{"formula": "Ta2WMoS8", "sg": "Imm2, orthorhombic", "case": "P-on-S substitution (site 3 of 4), site fraction 1/16", "xc": "rVV10", "N(E) within ~0.4 eV of EF [states/eV per atom]": 0.356}
{"formula": "ZrNb2MoS8", "sg": "P3m1, trigonal", "xc": "DFT (r2SCAN)", "N(E) within ~0.4 eV of EF [states/eV per atom]": 0.290, "spin polarisation in the vicinity of the Fermi level [%]": -32.95, "maximum atom-resolved spin moment [Bohr magnetons]": 0.516}
{"formula": "TiTaCo2Ni4", "sg": "Pmm2, orthorhombic", "xc": "DFT (r2SCAN)", "N(E) within ~0.4 eV of EF [states/eV per atom]": 0.647, "spin polarisation in the vicinity of the Fermi level [%]": -43.01, "maximum atom-resolved spin moment [Bohr magnetons]": 1.604}
{"formula": "Zr2V2Cu3AgGa8", "sg": "Fmm2", "xc": "r²SCAN+D3(BJ)-ATM", "remark": "doubtful: the cells may be in different spin or electronic states, so their differences needn't come from the stated change", "N(E) within ~0.4 eV of EF [states/eV per atom]": 0.544}
{"formula": "UNi2As2", "sg": "Cmme, orthorhombic", "xc": "DFT (r2SCAN)", "N(E) within ~0.4 eV of EF [states/eV per atom]": 0.804, "spin polarisation in the vicinity of the Fermi level [%]": 44.64, "maximum atom-resolved spin moment [Bohr magnetons]": 2.232}
{"formula": "Ba2Mg4In3Ga", "sg": "C222", "case": "Au substituting for In (4-fold site), 1 in 9", "xc": "rev-vdW-DF2", "N(E) within ~0.4 eV of EF [states/eV per atom]": 0.559}
{"formula": "D022 niobium trialuminide", "xc": "DFT (LDA)", "N(E) within ~0.4 eV of EF [states/eV per atom]": 0.180}
{"formula": "TiNb2Sb", "sg": "P4_2/mmc, tetragonal", "case": "In-on-Sb substitution, site fraction 1/8", "xc": "r²SCAN+rVV10", "N(E) within ~0.4 eV of EF [states/eV per atom]": 1.051}
{"formula": "BaNbNiAs2", "sg": "I-4m2, tetragonal", "case": "Bi-on-As substitution, site fraction 1/10", "xc": "DFT (PBEsol)", "N(E) within ~0.4 eV of EF [states/eV per atom]": 0.733}
{"formula": "RuCo3Si8", "sg": "Fmmm, orthorhombic", "xc": "DFT (PBEsol)", "N(E) within ~0.4 eV of EF [states/eV per atom]": 0.439}
{"formula": "Sr2MgPd4Si3", "sg": "P-4m2, tetragonal", "xc": "DFT (PBEsol)", "N(E) within ~0.4 eV of EF [states/eV per atom]": 0.524}
{"formula": "Rh5NiAl4", "sg": "P4/mmm, tetragonal", "xc": "DFT (PBEsol)", "N(E) within ~0.4 eV of EF [states/eV per atom]": 0.573, "spin polarisation in the vicinity of the Fermi level [%]": -37.72, "maximum atom-resolved spin moment [Bohr magnetons]": 0.828}
{"formula": "MoPt2Si3", "sg": "Pmc2_1, orthorhombic", "case": "Ni-on-Pt substitution (10-fold site), site fraction 1/8", "xc": "SCAN+rVV10", "N(E) within ~0.4 eV of EF [states/eV per atom]": 0.219}
{"formula": "MoVS3Te", "sg": "P-6m2, hexagonal", "case": "Re-on-Mo substitution (next to 6 S), site fraction 1/6", "xc": "r²SCAN+D3(BJ)", "N(E) within ~0.4 eV of EF [states/eV per atom]": 0.415, "spin polarisation in the vicinity of the Fermi level [%]": -26.37, "net spin magnetization integrated over the cell [Bohr magnetons]": 5.159, "maximum atom-resolved spin moment [Bohr magnetons]": 0.872}
{"formula": "Ca2Pd3Sb2", "sg": "C2/m, monoclinic", "case": "neutral vacant Sb site, supercell of 28 atoms", "xc": "hybrid DFT (HSE06)", "N(E) within ~0.4 eV of EF [states/eV per atom]": 0.290}
{"formula": "Hf3Zr2CN4", "sg": "C2/m, monoclinic", "xc": "HISS", "N(E) within ~0.4 eV of EF [states/eV per atom]": 0.226}
{"formula": "BaCa6Mg2", "sg": "P4/mmm", "case": "neutral Ca vacancy (site 3 of 3), 36-atom cell", "xc": "DFT (PBEsol)", "N(E) within ~0.4 eV of EF [states/eV per atom]": 1.236}
{"formula": "Sc6ZrSe8", "sg": "I4/mmm", "xc": "optPBE-vdW", "N(E) within ~0.4 eV of EF [states/eV per atom]": 0.618}
{"formula": "Mg2HfZrSb4", "sg": "P2/m, monoclinic", "xc": "hybrid DFT (HSE06)", "N(E) within ~0.4 eV of EF [states/eV per atom]": 0.200}
{"formula": "Zr5AlSb3", "sg": "P63/mcm", "case": "Si substituting for Al, 1 in 4", "xc": "r²SCAN+SOC", "N(E) within ~0.4 eV of EF [states/eV per atom]": 0.422}
{"formula": "Mg4Au2Zn", "sg": "R-3m, rhombohedral", "case": "neutral vacant Au site, supercell of 28 atoms", "xc": "HISS", "N(E) within ~0.4 eV of EF [states/eV per atom]": 0.275}
{"formula": "Sr3Zn11", "sg": "Immm, orthorhombic", "case": "Ta-on-Sr substitution (17-fold site), Ta doping level: 16.7%", "xc": "DFT (PBEsol)", "N(E) within ~0.4 eV of EF [states/eV per atom]": 0.397}
{"formula": "Sr2Ag5Al3", "sg": "C222, orthorhombic", "case": "Li-on-Ag substitution (site 4 of 4), site fraction 1/15", "xc": "HSE03", "N(E) within ~0.4 eV of EF [states/eV per atom]": 0.305}
{"formula": "Ti4ZnN3", "sg": "P63/mmc", "xc": "r²SCAN+D3(BJ)-ATM", "N(E) within ~0.4 eV of EF [states/eV per atom]": 0.446}